Within DFT-r2SCAN, La4CoSn8 in Pmm2 is found to have a bulk modulus B of 56 GPa.
Within r2SCAN+rVV10, 57Fe Mössbauer spectroscopy of triclinic C2H9ClFeN3O3S in P-1 is found to have a δ(Fe) relative to α-Fe of -0.18 mm/s, a Mössbauer quadrupole splitting of iron of 0.80 mm/s, an iron electric field gradient (Vzz) of 4.53 ×10²¹ V/m² and an EFG asymmetry parameter η at the Fe site of 0.63.
Within DFT-r2SCAN, tetragonal Ga2GeMnSr in P4/mmm is found to have a resistivity–mean free path product along the worst axis of 32.3 ×10⁻¹⁶ Ω m².
Within DFT-r2SCAN, tetragonal AlCaRhSi2 in I-4m2 is found to have a highest ν_NQR(Al) of 0.184 MHz, a silicon electric field gradient (Vzz) of 1.20 ×10²¹ V/m² and an EFG asymmetry parameter η at the Si site of 0.68.
Within r2SCAN+U+rVV10 shifted to the HSE06 gap, orthorhombic Cr2MoO8 in Cmm2 is found to have a na(589 nm) of 2.70, a refractive index along the b axis at 589 nm of 2.71 and a refractive index at 589 nm for light polarized along c of 2.36.
monoclinic BaNO11P3 in P21/c was studied in DFT-r2SCAN, where its N–O nearest-neighbor distance equals 1.16 angstrom, its P–O nearest-neighbor distance equals 1.47 angstrom and its Ba–O nearest-neighbor distance equals 2.62 angstrom.
Within r2SCAN+rVV10, Cs2PuI2Cl4 in C2/m is found to have a formation energy per atom of -2.0 eV/atom.
monoclinic Br6CdCs2Hg in P21/c was studied in r2SCAN+rVV10, where its atomic volume equals 34 Å^3/atom.
NaCd2Zn2As3 in R-3m was studied in r2SCAN shifted to the HSE06 gap, where its refractive index perpendicular to the c axis at 589 nm equals 4.38 and its refractive index at 589 nm for light polarized along c equals 4.22.
LiGdNiGe in F-43m was studied in r2SCAN shifted to the HSE06 gap, where its linear absorption coefficient (direct transitions, 589 nm) equals 62 per μm and its ideal solar cell efficiency for a 0.5 μm thick absorber with direct absorption only equals 17.5 %.
Within r2SCAN+U, FrPuSbO6 in Imma is found to have an energy above hull (E_hull) of 52 meV atom⁻¹ and a calculated density of 7.42 g/cm³.
ScMnCoB2 in I-4m2 was studied in DFT-r2SCAN, where its formation energy per atom equals -0.5 eV/atom.